MACE-MPA-0 (machine-learned potential) run on La2AgSi2 (No. 127), B_i× defect, 30 atoms per supercell, pure elements as reference finished: formation enthalpy = 0.9 eV
SevenNet-0 (machine-learned potential) run on KH3Cu2P2O8F2 (No. 12), F_i× defect, 36 atoms per supercell, pure elements as reference finished: formation enthalpy = -0.9 eV
rSCAN run on Hf2Sn2S3Se5 (No. 156), Sn_Hf× defect (site 1 of 2), 36 atoms per supercell, pure elements as reference (remark: doubtful: it includes the strain energy of another functional's geometry) finished: formation enthalpy = 4.2 eV
r2SCAN+D3(BJ)+SOC run on Pt5Se8Te2 (No. 164), Pt_i× defect, 45 atoms per supercell, pure elements as reference (remark: doubtful: it includes the strain energy of another functional's geometry) finished: formation enthalpy = 1.5 eV